DFT results

SevenNet-l3i5 (machine-learned potential) gives GaAl₂N₃(101̄0) surface (P31m) (thickness t = 4.7 Å) a surface formation energy of 2.00 J/m².
SevenNet-l3i5 (machine-learned potential) predicts that the (100) surface of InAl2As2Sb (I-4m2) (10.6 Å film) has a surface formation energy of 0.51 J/m².
r²SCAN+SOC predicts that ZrAuAl₂(010) surface (Cmcm) (thickness t = 15.3 Å) (remark: doubtful: it includes the strain energy of another functional's geometry) has a surface formation energy of 1.74 J/m².
LDA predicts that the (0001) surface of Hf6In2N (P-3m1) (20.4 Å film) (remark: doubtful: it includes the strain energy of another functional's geometry) has a surface formation energy of 1.99 J/m².
r²SCAN predicts that Ti₂CoGa(110) surface (P4/mmm) (thickness t = 7.8 Å) has a surface formation energy of 1.76 J/m².
PET-OMAD-S (machine-learned potential) predicts that ZrRhAu(100) surface (I4mm) (thickness t = 8.5 Å) has a surface formation energy of 2.02 J/m².
GGA-PBEsol gives the (110) surface of NbWO4 (I41md) (4.9 Å film) a surface formation energy of 1.42 J/m².
r²SCAN predicts that TaAu₅(110) surface (C2/m) (thickness t = 5.6 Å) has a surface formation energy of 1.17 J/m².
MACE-MPA-0 (machine-learned potential) gives the (111) surface of Ni2Si (Fm-3m) (15.2 Å film) a surface formation energy of 1.43 J/m².
MEAM (force field) gives the (001) surface of NiCu8 (I4/mmm) (7.1 Å film) a surface formation energy of 1.41 J/m².
PET-OMat-S (machine-learned potential) gives the (11-20) surface of In2Ga2PSb3 (P3m1) (6.5 Å film) a surface formation energy of 0.37 J/m².
AM05 gives the (001) surface of CaNiIn2 (Cmcm) (15.0 Å film) (remark: doubtful: it includes the strain energy of another functional's geometry) a surface formation energy of 1.25 J/m².
r²SCAN predicts that Ti₄W(010) surface (P2₁/m) (thickness t = 4.6 Å) has a surface formation energy of 2.14 J/m².
HISS predicts that AgCu₃Au₄Sn₄(010) surface (C2/m) (thickness t = 6.5 Å) (remark: doubtful: it includes the strain energy of another functional's geometry) has a surface formation energy of 0.70 J/m².
HSEsol predicts that Ca₅Zn₄Ge(110) surface (P4/mmm) (thickness t = 10.1 Å) (remark: doubtful: it includes the strain energy of another functional's geometry) has a surface formation energy of 0.73 J/m².
HSE03 predicts that PtAu₅(010) surface (Cmmm) (thickness t = 17.9 Å) (remark: doubtful: it includes the strain energy of another functional's geometry) has a surface formation energy of 1.00 J/m².